Pca2_1 ZrO2 (010) slab in vacuum (6 cation layers), 2 × 1 surface unit cell, both faces bare, polar direction [001]
functional: one-shot HSE06 on r²SCAN+rVV10 orbitals and geometries
remark: not checked against measurements
surface energy per unit area (mean of both faces): 1.55 J/m2
energy difference E − E_m (m: bulk monoclinic P21/c phase): 495.3 meV per cation
relative energy of the parent bulk polymorph, referenced to bulk monoclinic P21/c: 62.4 meV per cation

Pca2_1 Hf0.5Zr0.5O2 (001) slab in vacuum (2 cation layers), polarization along c, alternating Hf and Zr planes, 1 F⁻ adsorbed on the positive surface and as many O replaced by F on the negative surface per 26 Å² cell
functional: PBEsol on r²SCAN+rVV10 geometries
remark: not checked against measurements; it may have no barrier to the lower form; only metastable
surface energy per unit area (mean of both faces, relative to the crystal and free HF and H2O at 0 K): 0.90 J/m2
excess energy over the bulk monoclinic (P21/c) polymorph and free HF and H2O molecules at 0 K: 794.4 meV per cation
electron potential energy in vacuum outside the positive polar surface minus that outside the negative one: 0.04 eV

Pca2_1 HfO2 (001) slab in vacuum (6 cation layers), polar axis ∥ c, biaxial strain ε = +3%, 1 × (OH⁻ on the +P face, H⁺ on the −P face) added per 28 Å² surface cell
functional: HSE06 on r²SCAN+rVV10 geometries
remark: not checked against measurements
surface energy per unit area (mean of both faces, relative to the equally strained crystal and free H2O at 0 K): 1.24 J/m2
energy relative to the bulk monoclinic (P21/c) phase without strain and free H2O at 0 K: 508.6 meV per cation
bulk energy difference ΔE (equally strained parent crystal minus unstrained monoclinic P21/c): 149.7 meV per cation